HSE06 predicts that tetragonal Nb<sub>5</sub>Ni<sub>4</sub>P<sub>4</sub> (I4/m) (relaxed using the r2SCAN functional) has an average carrier speed at the Fermi level of 3.70 ×10⁵ m/s.
r2SCAN + spin-orbit coupling gives HfWSi (Pnma) (r2SCAN structure, axes b < a < c) an average carrier speed at the Fermi level of 4.06 ×10⁵ m/s.
r2SCAN + spin-orbit coupling gives orthorhombic Ca<sub>3</sub>Pd (Pnma) (r2SCAN-relaxed structure, c < a < b) an average carrier speed at the Fermi level of 4.08 ×10⁵ m/s.
r²SCAN predicts that tetragonal Pd<sub>3</sub>As (I-4) (relaxed using the r2SCAN functional) has an average carrier speed at the Fermi level of 3.56 ×10⁵ m/s.
HSE06 predicts that B2 LuHg (relaxed using the r2SCAN functional) has an average carrier speed at the Fermi level of 8.85 ×10⁵ m/s.
r²SCAN gives LaNiZn (P-62m) (r2SCAN structure) an average carrier speed at the Fermi level of 3.96 ×10⁵ m/s.
r²SCAN gives V<sub>2</sub>AlC MAX phase (relaxed using the r2SCAN functional) an average carrier speed at the Fermi level of 3.95 ×10⁵ m/s.
GGA-PBEsol predicts that beta-MgPd<sub>3</sub> (Pm-3m) (relaxed using the r2SCAN functional) has an average carrier speed at the Fermi level of 5.49 ×10⁵ m/s.
r²SCAN gives hexagonal Y<sub>5</sub>Pt<sub>3</sub> (P6<sub>3</sub>/mcm) (relaxed using the r2SCAN functional) an average carrier speed at the Fermi level of 2.65 ×10⁵ m/s.
r²SCAN predicts that MgZn2-type YRe<sub>2</sub> (relaxed using the r2SCAN functional) has an average carrier speed at the Fermi level of 4.46 ×10⁵ m/s.
LAK gives B19 WIr (Pmma) (after r2SCAN structural relaxation, unit cell with b < a < c) an average carrier speed at the Fermi level of 6.80 ×10⁵ m/s.
GGA-PBEsol predicts that KGa (Pnma) (r2SCAN structure, axes b < c < a) has an average carrier speed at the Fermi level of 4.91 ×10⁵ m/s.
r²SCAN gives orthorhombic NbPt<sub>3</sub> (Pmmn) (r²SCAN meta-GGA geometry, axes labelled b, c, a from longest to shortest) an average carrier speed at the Fermi level of 4.32 ×10⁵ m/s.
r2SCAN + spin-orbit coupling gives cubic RhZn (Pm-3m) (relaxed using the r2SCAN functional) an average carrier speed at the Fermi level of 7.74 ×10⁵ m/s.
r2SCAN + spin-orbit coupling gives tetragonal PdTeI (P4<sub>2</sub>/mmc) (relaxed using the r2SCAN functional) (remark: without dispersion, so weakly bound layers or chains may lie too far apart) an average carrier speed at the Fermi level of 8.20 ×10⁵ m/s.
LAK predicts that D019 ZrNi<sub>3</sub> (P6<sub>3</sub>/mmc) (relaxed using the r2SCAN functional) has an average carrier speed at the Fermi level of 3.76 ×10⁵ m/s.
r2SCAN + spin-orbit coupling gives TaPd2 (Immm) (r2SCAN structure, axes a < b < c) an average carrier speed at the Fermi level of 5.90 ×10⁵ m/s.
HSE06 gives tetragonal Pd<sub>5</sub>CdAs (P4/mmm) (relaxed using the r2SCAN functional) an average carrier speed at the Fermi level of 8.72 ×10⁵ m/s.
r2SCAN + spin-orbit coupling predicts that tetragonal BaPd<sub>2</sub>Sb<sub>2</sub> (P4/nmm) (relaxed using the r2SCAN functional) has an average carrier speed at the Fermi level of 5.51 ×10⁵ m/s.
GGA-PBEsol predicts that BaCd11 (I41/amd) (r2SCAN structure) has an average carrier speed at the Fermi level of 8.08 ×10⁵ m/s.
LAK predicts that tetragonal Na<sub>2</sub>PdH<sub>2</sub> (I4/mmm) (relaxed using the r2SCAN functional) has an average carrier speed at the Fermi level of 4.13 ×10⁵ m/s.
r2SCAN + spin-orbit coupling gives ScRh3 (Pm-3m) (r2SCAN structure) an average carrier speed at the Fermi level of 5.10 ×10⁵ m/s.
LAK gives tetragonal LuB<sub>4</sub> (P4/mbm) (relaxed using the r2SCAN functional) an average carrier speed at the Fermi level of 7.69 ×10⁵ m/s.
HSE06 gives B2 IrAl (Pm-3m) (r2SCAN structure) an average carrier speed at the Fermi level of 9.92 ×10⁵ m/s.
r2SCAN + spin-orbit coupling gives BaMg4Si3 (P4/mmm) (r2SCAN structure) an average carrier speed at the Fermi level of 3.98 ×10⁵ m/s.
LAK predicts that NaTl-type LiGa (relaxed using the r2SCAN functional) has an average carrier speed at the Fermi level of 7.01 ×10⁵ m/s.
r²SCAN gives NaIrO3 (Cmcm) (r2SCAN structure, axes a < c < b) an average carrier speed at the Fermi level of 3.07 ×10⁵ m/s.
GGA-PBEsol gives cubic Li<sub>3</sub>Tl (Fm-3m) (relaxed using the r2SCAN functional) an average carrier speed at the Fermi level of 8.93 ×10⁵ m/s.
r2SCAN + spin-orbit coupling gives orthorhombic YReB<sub>4</sub> (Pbam) (r2SCAN-relaxed structure, c < a < b) an average carrier speed at the Fermi level of 3.26 ×10⁵ m/s.
GGA-PBEsol gives hexagonal YMgGa (P-62m) (relaxed using the r2SCAN functional) an average carrier speed at the Fermi level of 3.93 ×10⁵ m/s.
GGA-PBEsol gives orthorhombic MgPd<sub>2</sub> (Pnma) (after r2SCAN structural relaxation, unit cell with b < a < c) an average carrier speed at the Fermi level of 7.22 ×10⁵ m/s.
r2SCAN + spin-orbit coupling predicts that orthorhombic Lu<sub>3</sub>Ge<sub>4</sub> (Cmcm) (relaxed using the r2SCAN functional, a the shortest axis and c the longest) has an average carrier speed at the Fermi level of 6.16 ×10⁵ m/s.